Compound; Space group; Case; Theory; Result; experiment
matlockite PbFCl; -; ε_[001] = -1.5%, uniaxial; DFT-PBEsol; "lowest zone-centre optic mode frequency (negative when imaginary) 45.89 1/cm; average electronic part of the relative permittivity 4.814; zero-frequency electronic refractive index (directional average) 2.194; signed birefringence (nε − nω) -0.122"; unstrained PbFCl (P4/nmm): refractive index 2.15 (single crystal, at 420 nm)
InScAl2O6; Imm2; -; DFT-PBEsol; "lowest zone-centre optic mode frequency (negative when imaginary) -79.17 1/cm; average electronic part of the relative permittivity 4.483; zero-frequency electronic refractive index (directional average) 2.117"; -
Li2IrO3; C2/m, no. 12; -; PET-OMat-S (machine-learned potential); lowest zone-centre optic mode frequency (negative when imaginary) -150.8 1/cm; -
InB2N2P; P3m1, no. 156; -; DFT-PBE; lowest zone-centre optic mode frequency (negative when imaginary) 120.2 1/cm; -
CaH2; Fm-3m, no. 225; P = 4.5 GPa; DFT-PBEsol; lowest zone-centre optic mode frequency (negative when imaginary) 783.5 1/cm; -
HfTa5C6; P-3m1; -; PET-OMAD-S (machine-learned potential); lowest zone-centre optic mode frequency (negative when imaginary) 71.63 1/cm; -
ordered Cd0.5Zn0.5Ga2O4; F-43m, no. 216; with the lattice vectors of CdZnAl4O8; DFT-PBEsol; "lowest zone-centre optic mode frequency (negative when imaginary) 120.9 1/cm; average electronic part of the relative permittivity 4.127; zero-frequency electronic refractive index (directional average) 2.032; signed birefringence (nε − nω) 0.000"; -
hcp Cd; -; -4.5% biaxial strain parallel to (0001); DFT (r2SCAN); lowest zone-centre optic mode frequency (negative when imaginary) 32.80 1/cm; -
Sr2PbTiO6; P4/mmm; -; DFT-PBEsol; lowest zone-centre optic mode frequency (negative when imaginary) -229.6 1/cm; -
Sr3AsCl3; Pm-3m, no. 221; -; PET-OMat-S+D3(BJ) (machine-learned potential); lowest zone-centre optic mode frequency (negative when imaginary) 57.48 1/cm; -
lonsdaleite (C); P63/mmc; -; SCC-DFTB (tight binding); lowest zone-centre optic mode frequency (negative when imaginary) 572.6 1/cm; -
Pb3CdSeTe3; Amm2; -; PET-MAD-S 1.6 (machine-learned potential); lowest zone-centre optic mode frequency (negative when imaginary) 27.70 1/cm; -